formula	symmetry	system	lab value	functional	result
ZrCoCuZn	F-43m	-	-	MACE-MPA-0 (machine-learned potential)	ΔH<sub>f</sub> -0.17 eV/atom
Li3Sb	Fm-3m	+2.4% shear strain between [110] and [001]	unstrained Li3Sb (β, Fm-3m): band gap = 1.25 eV	HSE	theoretical band gap 1.13 eV
SrPtGa<sub>3</sub>	I4mm	5 GPa	-	r²SCAN	volume 19.3 Å3/atom
HfZrSnSe<sub>6</sub>	P312	-	-	r2SCAN+D3(BJ)	ΔH<sub>f</sub> -1.13 eV/atom